Computed values

Q: What does r2SCAN+U give for KMo5O13 (P21, monoclinic)?
A: The nearest-neighbour Mo–O distance is 1.80 Å and the nearest-neighbour K–O distance is 2.70 Å.

Q: What does r2SCAN give for CeY3S6 (P21/m, monoclinic)?
A: The nearest-neighbour Y–S distance is 2.67 Å and the nearest-neighbour Ce–S distance is 2.91 Å.